Computed values

MoCrCo2 (Fm-3m, no. 225) by r2SCAN meta-GGA -> D_sw 344 meV Å², A_exch 16 pJ/m
Ta2Ni3Ge (P63/mmc) by r2SCAN meta-GGA -> D_sw 865 meV Å², A_exch 13 pJ/m
Sr2AlO4 (I4/mmm, no. 139) by r2SCAN meta-GGA -> D_sw 738 meV Å², A_exch 3.3 pJ/m
RbTl3Mn2Cl9 (P-3m1, no. 164) by r2SCAN meta-GGA -> D_sw 63 meV Å², A_exch 0.51 pJ/m
Ni2MnIrO8 (Cmmm, no. 65) by r2SCAN meta-GGA -> D_sw 891 meV Å², A_exch 4.1 pJ/m
PbBiOsO6 (P-31c, no. 163) by r2SCAN meta-GGA -> D_sw 1100 meV Å², A_exch 3.3 pJ/m
MnCoAs2 (Pnnm, no. 58) by r2SCAN meta-GGA -> D_sw 661 meV Å², A_exch 18 pJ/m
Cs3K2IrO6 (C2/m) by r2SCAN meta-GGA -> D_sw 108 meV Å², A_exch 0.37 pJ/m
TlNiO3 (Pnma, no. 62) by r2SCAN meta-GGA -> D_sw 541 meV Å², A_exch 4.0 pJ/m
CsRb2CdF6 (P-1, no. 2) by r2SCAN meta-GGA -> D_sw 506 meV Å², A_exch 0.95 pJ/m
K3NaMn2Cl9 (P-3m1, no. 164) by r2SCAN meta-GGA -> D_sw 111 meV Å², A_exch 1.1 pJ/m
Rb2CrI4 (I4/mmm) by r2SCAN meta-GGA -> D_sw 204 meV Å², A_exch 1.1 pJ/m
La4Sn2Bi (I-42d, no. 122) by r2SCAN meta-GGA -> D_sw 1360 meV Å², A_exch 1.8 pJ/m
Ca2Ag2F7 (C2/m, no. 12) by r2SCAN meta-GGA -> D_sw 157 meV Å², A_exch 0.38 pJ/m
NiRh2O6 (P-31m) by r2SCAN meta-GGA -> D_sw 692 meV Å², A_exch 6.0 pJ/m
Y4SnBi2 (I-42d, no. 122) by r2SCAN meta-GGA -> D_sw 1930 meV Å², A_exch 7.6 pJ/m